Calculated properties

TlNiCl₃ (Pm3̄m, #221); r²SCAN+U+rVV10; energy above the convex hull of competing phases: 34 meV/atom